Simulation summary

crystal; symmetry; case; theory; remark; workfunction [eV]; observed
PdCu3As2; P-4m2; (001) surface, 5.9 Å film; PW91; -; 4.71; -
Mn2BaAs2; No. 139; (101) facet, 11.2 Å thick film; AM05; not the ground state; 3.48; -
PdCoFe2; No. 123; (110) facet, 7.6 Å thick film; revPBE; -; 4.30; -
NbSSe; P-3m1; sheet, 2 layers; PBE+D3(BJ); -; 5.60; -
GeBiSbTe4; -; B dopant on a Ge site in a sheet, 1 out of 4; GGA-PBE; doubtful; 4.19; -
HfTiGe2Si2; F222; (110) surface, 6.6 Å film; GGA-PBE; -; 4.57; -
CuPt-ordered GaInSb2; No. 160; (11-20) facet, 6.7 Å thick film; GGA-PBEsol; -; 4.61; -
Co2Mg; No. 194; (10-10) facet, 12.3 Å thick film; r²SCAN; -; 3.75; -
Mo4W; No. 12; (100) facet, 19.4 Å thick film; GGA-PBE; -; 4.15; -
Al2CuRu; No. 123; (110) facet, 8.7 Å thick film; GGA-PBEsol; -; 4.78; -
AuIn2; Fm-3m; (110) surface, 6.9 Å film; GGA-PBEsol; -; 4.22; -
FeCo; No. 65; (010) facet, 8.0 Å thick film; LDA; -; 5.27; -
beta-Hg; -; (101) facet, 12.5 Å thick film; GGA-PBE; -; 4.37; Hg (solid, R-3m): work function = 4.49 eV
Ti2SO; No. 44; (010) facet, 9.2 Å thick film; GGA-PBE; -; 3.60; -
In3La; -; (111) film, film thickness ~8 Å; GGA-PBE; -; 3.47; -
HfZrTaSe6; -; sheet; GGA-PBE; -; 4.97; -
Pt2YSi2; No. 129; (100) facet, 4.2 Å thick film; GGA-PBE; -; 4.31; -
NbAs; No. 109; (110) facet, 6.1 Å thick film; optB88-vdW; -; 4.06; -
Ta2O5; -; (010) film, about 13 Å thick, with sulfur in place of the outermost oxygen; GGA-PBEsol; -; 4.23; -
rock-salt TiN; Fm-3m; (001) surface, 10.5 Å film; LDA; -; 3.23; TiN (Fm-3m): work function = 3.74 eV (approximate value)
Mo2WSi6; No. 21; (001) facet, 19.7 Å thick film; LDA; -; 4.32; -
beta-MnB; -; (001) facet, 4.1 Å thick film; GGA-PBE; doubtful; 4.71; -
Si2CGe; No. 156; (11-20) facet, 5.2 Å thick film; r²SCAN; -; 4.72; -
AlSb; -; (100) film, about 14 Å thick, with phosphorus in place of the outermost antimony; GGA-PBE; -; 4.36; -